Calculated properties

MgHg$_2$Se$_3$ [Cmc2$_1$, no. 36]; r²SCAN+U; average volume per atom 28.4 Å³/atom
ZrWO$_4$ [P$\bar{1}$, no. 2]; r2SCAN; average volume per atom 11.6 Å³/atom
Cu$_2$VO$_5$ [Pnnm, no. 58]; r²SCAN+U; average volume per atom 13.1 Å³/atom
MnFeAl [P6$_3$/mmc, no. 194]; r2SCAN; average volume per atom 13.3 Å³/atom